Calculated properties

With HSE06@PBE, we obtain for cubic PbZr3O4F6 (space group #225) (under 4 GPa pressure) a computed band gap of 4.15 eV.

Calculations on rocksalt HfN with DFT (LDA) yield a density of states within about 0.2 eV of the Fermi level of 0.288 states/eV per atom, a mean Fermi velocity of 11.45 10⁵ m/s, a shear modulus (Hill average) of 176.2 GPa, a Young's modulus (Hill average) of 443.6 GPa, an elastic constant C11 of 684.7 GPa and an elastic constant C12 of 116.9 GPa. In the lab, it shows a shear modulus of 202 GPa (cubic), a Young's modulus of 530 GPa (fcc), a C11 of 679 GPa (rock salt) and a C12 of 119 GPa (rock salt).

With rVV10, we obtain for monoclinic WCr3O12 (space group #6) a mean electron effective mass of 1.82 m_e.

With MACE-MPA-0 (machine-learned potential), we obtain for hexagonal TbYAl4 (space group #191) ((11-20) in-plane biaxial strain of +2.4%, no out-of-plane cell relaxation) an energy relative to the unstrained cell of 12.20 meV/atom and a mean in-plane stress, positive in tension of 3.670 GPa.

With DFT-r2SCAN, we obtain for rhombohedral PtCoOSe (space group #160) a mean Fermi velocity of 4.279 10⁵ m/s.

With DFT-PBEsol, we obtain for a nanosheet of Cd2SSe (remark: doubtful) an ionization energy of 4.95 eV.

Calculations on rhombohedral La2Mg17 (space group #166) with optB88-vdW yield a computed band gap of 0.00 eV.

With DFT-HSE06, we obtain for a nanosheet of Hf6S10TeSe (isotropic in-plane strain of +3%) an ionization energy of 6.45 eV.